DFT results

Q: What does PET-OMAD-S (machine-learned potential) give for Pb₄Sn₄Se₂Te₃S₃ in #12?
A: The Debye temperature Θ_D from the average sound velocity is 202.1 K.

Task: estimate the HISS result for a (001) film of Au2Ag3Zn6 (about 10 Å thick (on the ordered crystal's own axes), with Hg for the outermost Au) (remark: doubtful).
Answer: density of states N(E) averaged over approximately E_F ± 0.2 eV 0.279 states/eV per atom

Task: estimate the HSE06 result for Ag substituting for Zn in Y6RhZn in C2/m (1 in 4).
Answer: density of states N(E) averaged over approximately E_F ± 0.4 eV 0.954 states/eV per atom

Task: estimate the rev-vdW-DF2 result for CaAu₅GaGe in #44 (remark: doubtful: it includes the strain energy of another functional's geometry).
Answer: excess enthalpy over a mechanical mixture of Immm CaAu₅Ga₂ and Immm CaAu₅Ge₂ -0.287 meV/atom

Q: What does PET-MAD-S 1.6 (machine-learned potential) give for the point defect B_C (next to 4 Si) in GeSi₂C₂Sn in #25 (substitution level 1/8)?
A: The substitutional energy is 0.34 eV.

Task: estimate the r²SCAN result for Sc₄RhPd₂Au in #166.
Answer: a 4.659 Å and c 22.92 Å

Task: estimate the HSE06 result for the (110) surface plane of Ba₂ZnIn in #225 (8.7 Å thick).
Answer: computed band-gap energy 0.00 eV

Q: What does BEEF-vdW give for TiNi₇ in #187?
A: The density of states N(E) averaged over approximately E_F ± 0.4 eV is 1.388 states/eV per atom, the spin polarization near the Fermi level is -23.08 % and the maximum spin magnetic moment on a single atom is 0.331 μB.

Q: What does r2SCAN+D3(BJ)-ATM give for a 2D form of CuSe₂Cl in #14 (1L)?
A: The average electron effective mass is 1.00 mₑ.

Task: estimate the PBEsol result for BaCa₂Au₂ in #36.
Answer: density of states N(E) averaged over approximately E_F ± 0.4 eV 0.731 states/eV per atom

Task: estimate the HISS+SOC result for a (100) thin film of BaNi₂Si (~10 Å thick).
Answer: vacuum work function 2.71 eV

Q: What does r²SCAN give for the point defect Bi_Sb in SrCu₂AsSb in #129 (substitution level 1/8)?
A: The density of states N(E) averaged over approximately E_F ± 0.4 eV is 0.342 states/eV per atom.

Task: estimate the HSEsol+SOC result for the (110) surface plane of WRuGe₂ in #225 (4.3 Å thick) (remark: doubtful: it includes the strain energy of another functional's geometry).
Answer: specific surface energy 1.20 J m⁻²

Q: What does LDA give for the point defect Hg_In (site 2 of 2) in NaScIn₂Cl₆ in #146 (substitution level 1/8)?
A: The substitutional energy is 1.67 eV.

Task: estimate the TM result for the (110) surface plane of FeCoZn in #107 (10.1 Å thick).
Answer: density of states N(E) averaged over approximately E_F ± 0.2 eV 0.561 states/eV per atom, spin polarization near the Fermi level -37.21 % and maximum spin magnetic moment on a single atom 2.763 μB

Task: estimate the LDA result for c-silicon.
Answer: computed minimum vertical band gap 2.527 eV
Measurements on it find a smallest direct gap of 3.4 eV (300 K).

Task: estimate the vdW-DF-cx result for the point defect Ru_In in 3R-copper indium oxide (substitution level 1/7).
Answer: total magnetic moment per cell 1.039 μB and maximum spin magnetic moment on a single atom 0.816 μB

Task: estimate the r²SCAN result for the (100) surface plane of Li₂TlMnBr₆ in #2 (10.4 Å thick) (remark: doubtful: the cells may differ in a second way, such as a distortion that only some of them made, so their differences needn't come from the stated change).
Answer: ionization energy 6.71 eV

Task: estimate the PBEsol result for YbMgGe in #62.
Answer: density of states N(E) averaged over approximately E_F ± 0.4 eV 4.772 states/eV per atom

Task: estimate the PET-MAD-S 1.6 (machine-learned potential) result for a neutral Pt vacancy (next to 4 Ag and 8 Pt) in ZrPt6Ag in P4/mmm (32-atom cell, from the pure elements).
Answer: defect formation energy 1.36 eV

Q: What does PBEsol give for the (112̄0) surface plane of Ta₃W₂Mo in #156 (9.1 Å thick) (remark: doubtful)?
A: The density of states N(E) averaged over approximately E_F ± 0.2 eV is 0.792 states/eV per atom.

Task: estimate the LDA result for Ga₄B₄P₅TeSb₂ in #1 (middle dopant pair) (remark: doubtful: it includes the strain energy of another functional's geometry).
Answer: pair association energy (negative favors association) 0.315 eV

Q: What does r2SCAN+rVV10 give for the (110) surface plane of CrCuAl in #129 (8.3 Å thick)?
A: The density of states N(E) averaged over approximately E_F ± 0.2 eV is 0.539 states/eV per atom.

Q: What does HSE06 give for the (010) surface plane of Nb₃WMo₆ in #11 (4.5 Å thick)?
A: The computed band-gap energy is 0.00 eV.